Simulation summary

Compound	Symmetry	Case	Method	CQ(⁹¹Zr) [MHz]	N↑ − N↓ in the atom's Voronoi cell [electrons]
monoclinic ZrO2	No. 14	nitrogen substitutional on oxygen complexed with a gallium substitutional on zirconium, charge +3, spin 1/2, on the O site with 3 Zr at a mean 2.09 Å, about C1 symmetry, nucleus: Zr with 7 O at 2.07 to 2.31 Å, 3.26 Å from the atom with the most spin	r2SCAN on HSE06 geometries	-44.6	0.013